With r2SCAN+rVV10, we obtain for TlGaS (space group P31m) a net spin moment of 0.0 μB per atom.
Calculations on Na2HgSnS4 (space group I-4) with r2SCAN yield a net spin moment of 0.0 μB per atom.
Calculations on YCu4Au8 (space group I4/mmm) with r2SCAN yield a net spin moment of 0.0 μB per atom.
With r2SCAN+U, we obtain for BaCa3Ti4O12 (space group P4/mmm) a net spin moment of 0.0 μB per atom.
Calculations on Ca8Nb7O20(PO6)(O2)3 (space group P1) with r2SCAN yield a net spin moment of 0.0 μB per atom.
Calculations on Mn21O40 (space group P1) with r2SCAN+U yield a net spin moment of 1.0 μB per atom.
Calculations on Ti3TaN (space group Pm-3m) with r2SCAN yield a net spin moment of 0.0 μB per atom.
With r2SCAN, we obtain for Zr2Mn3Ni4 (space group C2/m) (remark: the magnetic order is undecided) a net spin moment of 0.0 μB per atom.